{"formula": "CsICl6", "sg": "R-3", "case": "-4.5% biaxial strain in the (0001) plane", "xc": "WC", "theoretical energy band gap [eV]": 2.60}
{"formula": "Sc3RhCo2", "sg": "P4/mmm", "xc": "rMS-RPBEl", "theoretical energy band gap [eV]": 0.00}